First-principles data

According to rev-vdW-DF2, Mo(NH)F* dissociation to MoF* + NH* on β-Mo2N(001) (Mo/N termination) (remark: this method puts whole depositions too far uphill) has a reaction energy with each species adsorbed separately of 0.44 eV.
According to rev-vdW-DF2, CHCHCHCHCCC adsorbed on Mo(110) has a net Bader charge of the adsorbate of -2.48 e, a work function change upon adsorption at one adsorbate per 1.12 nm² of -0.45 eV and an upper end of the adsorbate's harmonic vibrational spectrum of 3056 cm⁻¹.
According to ωB97X-D3(BJ), the gas-phase reaction HfI4 + Si(NH2)(OSiH3)3 → Hf(NH2)I3 + SiI(OSiH3)3 (second reactant: a molecular model of an amino group on oxide; surface modeled: silicon oxynitride) has a Hf–N internuclear separation for the new bond in the first-listed product of 1.99 Å, a Mayer bond index for the Hf-N bond formed in the first product of 1.26, a Hirshfeld charge of Hf in the first product of 0.51 e, a new Si–I bond length in the second product of 2.43 Å, a MBO of the newly formed Si–I bond in product 2 of 1.07 and a Hirshfeld charge q(Si) at the reaction site of product 2 of 0.53 e.
According to ωB97M-V/SMD//B3LYP-D4, the first transition state for hydrolysis of the Si-Ge bond of the SiGe cluster model Si(SiH3)2(OH)-GeH3 in aqueous solution (3 further explicit waters, in pure water, direct path with no adduct; at this point: Si-O forms, Si-Ge breaks and H transfer) has a WBI(Si–Ge_leaving) of 0.62, an intrinsic atomic orbital (IAO) charge on the Si center of 0.80 e, a net atomic charge of the leaving Ge from IAO population analysis of -0.09 e and a bond order (Wiberg) of the nascent Si–O bond of 0.44.
According to ωB97M(2)//PBE0-D3(BJ), the gas-phase reaction Ru(EtCp)Me(CO)2 → RuMe(CO)2 + EtCp (remark: not checked against measurements; far from the other functionals) has a bond dissociation enthalpy at 298 K of 466.6 kJ mol⁻¹.
According to PBEsol on r2SCAN geometries, Sn_Al at the (0001) I2 stacking fault in aluminum nitride (P6_3mc) (charge +1) (remark: not checked against measurements) has a dopant segregation energy at the site closest to the fault plane, taken from the side of the polar fault with the lower dopant energy, negative values meaning segregation is favored of 0.148 eV and a dopant segregation energy at the most favorable site near the fault, taken from the side of the polar fault with the lower dopant energy, negative values meaning segregation is favored of 0.010 eV.
According to rev-vdW-DF2 with HSE06 band edges, the Br_O defect in HZO (P-1) (an ordered alloy, on the 2i site with 1 Hf + 2 Zr + 1 O neighbours at a mean 2.20 Å, with the pure elements as reservoirs) (remark: not converged with the cell's size; not checked against measurements) has a formation energy with the Fermi level at midgap of 5.46 eV and a most stable charge state with the Fermi level at midgap of 1 e.
At the rev-vdW-DF2 level, H atom transfer from adsorbed CH3CCH to the Al-terminated θ-CuAl2(001) surface, leaving CH3CC* shows a d(C–H) at the transition state for the bond being cleaved of 1.87 Å, an absolute value of the transition-state imaginary frequency, frozen slab of 631 cm⁻¹, a net Bader charge on the adsorbate in the activated complex of -2.13 e and a zero-point vibrational energy correction to the forward reaction barrier of -0.19 eV.
According to harmonic transition-state theory on r2SCAN+rVV10//rev-vdW-DF2, the reaction Ni(dmap)2* → Ni(dmap)* + dmap* on Ni/Si-terminated NiSi(111) (dmap: 1-dimethylamino-2-propoxide) (remark: the same calculation in rev-vdW-DF2 missed its lab check on barriers; the surface itself rearranges; DFT didn't follow the whole path) has a log10 k_f(200 °C) in s⁻¹ of 7.7, a log10 k_f(300 °C) in s⁻¹ of 8.7, a log10 k_f(400 °C) in s⁻¹ of 9.4, a log₁₀(k_−1/s⁻¹), reverse step, per site with θ = 1 for each reacting adsorbate, T = 300 °C of -19.6 and a log10 of the reactive sticking probability at 300 °C of 0.0.
According to ωB97M-V//ωB97X-D3(BJ), gaseous MoH(CO) (name: carbonylhydridomolybdenum) (remark: not checked against measurements) has a vertical IE of 7.83 eV, an adiabatic ionization potential of 6.98 eV and a vertical EA of 0.67 eV.
According to r2SCAN+rVV10, H2 adsorbed on amorphous SiO2 with 4.1 OH per nm², carrying the product of Mo(CO)6 → Mo(CO)5* + CO (1.45 nm² cell) (remark: one patch of a glass that a learned potential made; the slab has a lower form) has a shortest distance from the molecule's H to the surface's Si of 3.43 Å and a Bader net charge of the adsorbate of 0.00 e.
According to PBE0-D3(BJ)//ωB97X-D3(BJ), dissociative electron attachment to gas-phase Ru(PH3) giving Ru⁻ + PH3 (remark: not checked against measurements; a species has a lower, rearranged form; an atom's spin-orbit lowering may be too small) has a thermodynamic energy threshold E_thr at 0 K of 0.31 eV.
According to DFT-r2SCAN, an O atom (bonded to 4 In; 2.82 Å from the defect) at an O vacancy holding one H (charge +1; as H on metal; the missing O was bonded to 2 In and 1 Ga; nearest metals Ga at 2.0 Å, In at 2.4 Å, In at 2.7 Å, In at 3.1 Å and In at 3.3 Å) in amorphous InGaZnO_x (In/Ga/Zn molar ratio 10/1/1) (remark: not checked against measurements; a learned potential made the glass; without the cell's charged background, about 0.2 eV higher per unit of positive charge; with the core hole its sign may differ) has an O 1s binding energy shift in the initial-state approximation, relative to the O mean in the pristine film of 0.72 eV and an O 1s binding energy shift in the initial-state approximation, relative to the same atom without the defect of 0.28 eV.
According to LC-ωPBE, a near-interfacial As-centered dangling bond (back-bond atoms: 2 Ga) in Al2O3-covered, As-terminated GaAs(001) (0.7 Å into the GaAs from interface 1, the upper As-terminated (001) face of GaAs against Al2O3, total charge 0, reaction: As• + H2 → As-H + H) (remark: one path at one site in one model; a route with other bond changes is lower; the released atom ends up bonded, not free; not checked against measurements) has a ΔE_TS vs. DB⁰ + H2(g) of 0.77 eV.
According to DFT-r2SCAN, an O atom (bonded to 2 In, 1 Ga and 1 Zn; 2.91 Å from the defect) at interstitial H (charge -1; as H on metal; nearest metals Ga at 1.6 Å, Ga at 2.1 Å, Zn at 3.3 Å, In at 3.3 Å and Ga at 3.3 Å) in InGaZnO4 (amorphous) (remark: such values missed their lab check; a learned potential made the glass; usually not the lowest form at this charge) has a ¹⁷O QCC (C_Q) of 1.36 MHz and an electric-field-gradient (EFG) asymmetry η of 0.25.
At the r2SCAN-D4//ωB97X-D3(BJ) level, the gas-phase ion-pair formation e⁻ + ZrOCl → ZrO⁺ + Cl⁻ + e⁻ (remark: not checked against measurements) shows a thermodynamic energy threshold E_thr at 0 K of 8.16 eV.